GGA-PBEsol predicts that FeGaAl [I4mm] has an energy of formation of -0.3 eV/atom. r2SCAN meta-GGA gives Si_{Ga} in Zr2InGa2 [P4/mbm, no. 127] (25% Si) a density of states within about 0.4 eV of the Fermi level of 0.551 states/eV per atom. GGA-PBEsol predicts that CaScTaIr2(1 0 0) [I-4m2, no. 119] (8.7 Å film) has a work function of 3.5 eV. DFT-LDA gives FeCoNi3(11-20) [R3m, no. 160] (8.6 Å film) a density of states within about 0.2 eV of the Fermi level of 1.231 states/eV per atom, a spin polarisation near the Fermi level of -63.96 % and a largest spin moment on one atom of 2.997 μB. GGA-PBEsol predicts that Ir5RhCo8 [C2, no. 5] has an energy of formation of 0.1 eV/atom. r2SCAN+D4 predicts that a sheet of GaAlSe3 [Cmc21] (2 layers) has an electron affinity of 3.9 eV. HSE06 hybrid DFT predicts that HfB12 [Fm-3m, no. 225] (remark: doubtful: it includes the strain energy of another functional's geometry) has an energy of formation of -0.2 eV/atom. r2SCAN meta-GGA gives DyS [Fm-3m] (remark: not the ground state) a density of states within about 0.2 eV of the Fermi level of 2.976 states/eV per atom, a mean Fermi velocity of 0.719 10⁵ m/s, a spin polarisation near the Fermi level of -91.09 % and a largest spin moment on one atom of 4.327 μB. r2SCAN+SOC predicts that Y4O [Pm-3m, no. 221] has a density of states within about 0.4 eV of the Fermi level of 1.180 states/eV per atom. GGA-PBEsol gives a neutral Pd-on-Ga antisite in MgPd2Ga [P63/mmc] (32-atom cell) a density of states within about 0.4 eV of the Fermi level of 0.397 states/eV per atom. GGA-PBEsol gives Ga substituting for Si in Mg2SiO4 [Fddd] (1 in 4) a net spin moment of the cell of 1 μB and a largest spin moment on one atom of 0.113 μB. r2SCAN meta-GGA predicts that Pb3SeTe2 [Immm] has a calculated band gap of 0.9 eV. GGA-PBEsol gives a neutral Cd vacancy (site 1 of 3) in MgCd3S3Se [Pm] (32-atom cell) (remark: doubtful) a net spin moment of the cell of 0.402 μB and a largest spin moment on one atom of 0.104 μB. vdW-DF3-opt2 gives Nb5In2(0 0 1) [C2/m, no. 12] (14.7 Å film) a density of states within about 0.2 eV of the Fermi level of 0.980 states/eV per atom. GLLB-SC gives BeZn3Se3S [R3m, no. 160] a mean electron mass of 0.18 m_e. r2SCAN meta-GGA gives Ti_{In} in InSbF6 [C2/m, no. 12] (1 in 4) (remark: doubtful: the cells may differ in a second way, such as a distortion that only some of them made, so their differences needn't come from the stated change) a lattice constant a of 9.782 Å, a lattice constant b of 6.236 Å, a lattice constant c of 5.429 Å and a change in volume per atom of -4.321 %. DFT-LDA gives V substituting for Ti in TiCoPtAl [I-4m2] (1 in 8) (remark: doubtful: it includes the strain energy of another functional's geometry) a substitution energy of 1.1 eV. DD-PBE0 gives Cs substituting for Ba (site 1 of 3) in Ba5Ta4O15 [P-3m1] (1 in 5) a calculated gap between filled and empty levels of 0.000 eV, a net spin moment of the cell of 1 μB and a largest spin moment on one atom of 0.147 μB. HSE06 hybrid DFT predicts that neutral Zn_{Cd} (next to 1 S and 3 Se) in CdZn3S3Se [P3m1, no. 156] (48-atom cell, from the pure elements) has a defect formation energy of -0.5 eV. DFT-LDA predicts that a (001) film of CaO2 (about 14 Å thick, with Sr for the outermost Ca) has an electron affinity of 1.6 eV. BEEF-vdW predicts that NbPtSi(0 1 0) [Pnma, no. 62] (9.5 Å film) has a density of states within about 0.2 eV of the Fermi level of 0.753 states/eV per atom. r2SCAN+D3(BJ) predicts that I substituting for Te in Sb2Se2Te [R3m] (1 in 7) has a substitution energy of 0.1 eV. HSE12s gives D019 Ni3In(0001) (6.2 Å film) a net moment of 0.7 μB/atom. TM gives IrIn3 [Cmcm, no. 63] a density of states within about 0.4 eV of the Fermi level of 0.387 states/eV per atom.